Calculated properties

crystal	space group	case	theory	result
KCoO₂	I4̄2d	-	r²SCAN linear response, mean field	mean-field T_N from linear-response exchange constants 845 K
PbBiCuFe₂Se₆	Cm	-	r²SCAN linear response, mean field	mean-field T_N from linear-response exchange constants 1064 K
In₂VTe₄	P3̄m1	-	r²SCAN linear response, mean field	mean-field T_N from linear-response exchange constants 162 K
CsCoO₂	C2	transition: Néel	PBE+U linear response, mean field	mean-field T_N from linear-response exchange constants 1099 K
Sr3TiTcO7	I4mm	-	r²SCAN linear response, mean field	mean-field T_N from linear-response exchange constants 1167 K
TiReF₈	Cmmm	transition: Néel	r²SCAN linear response, mean field	mean-field T_N from linear-response exchange constants 56 K
BaFe₂O₄	Pmna	-	r²SCAN linear response, mean field	mean-field T_N from linear-response exchange constants 1380 K
RbFeBeAs2	P42/mmc	-	r²SCAN linear response, mean field	mean-field T_N from linear-response exchange constants 1411 K
CsFeO₂	Cmce	transition: Néel	r²SCAN linear response, mean field	mean-field T_N from linear-response exchange constants 1348 K
Mn3As2	Pmc21	transition: Néel	r²SCAN linear response	mean-field T_N from linear-response exchange constants 1175 K; Weiss constant θ from linear-response Jij -1718 K; magnon bandwidth from linear-response theory 198 meV; spin-wave velocity (linear response) 46.5 km s⁻¹
RbFeO₂	Ima2	-	r²SCAN linear response, mean field	mean-field T_N from linear-response exchange constants 1613 K
CsLiMnO3	Pmma	transition: Néel	r²SCAN linear response, mean field	mean-field T_N from linear-response exchange constants 471 K